Calculated properties

formula; symmetry; method; result
PdIr4Ta5; P4/mmm, no. 123; r2SCAN meta-GGA; volume per atom 15.9 Å3/atom
C9H8O; P21/c; r²SCAN+rVV10; E(VB) − E(VB−1) 0.00 eV